1. Ga9ZnZr2 in P4/mmm: DFT (r2SCAN) density of states at the Fermi level 0.49 per eV per atom